DFT results

Calculations on beta-SnB4O7 (at 600 K) with r2SCAN yield a frequency at which the normalised accumulated lattice thermal conductivity reaches 50% of 267 cm-1 and a frequency at which the normalised accumulated lattice thermal conductivity reaches 90% of 673 cm-1.